First-principles data

Within DFT-LDA, 1T-PtSSe is found to have a mean Fermi velocity of 4.135 10⁵ m/s.
L12 NaPb3 was studied in DFT (PBE) (remark: doubtful), where its mean Fermi velocity equals 6.021 10⁵ m/s.
L12 PtNi3 in Pm-3m was studied in DFT-LDA (remark: doubtful), where its mean Fermi velocity equals 2.137 10⁵ m/s.
Within PW91, InGaNAs in R3m, #160 (remark: doubtful) is found to have a mean Fermi velocity of 3.692 10⁵ m/s.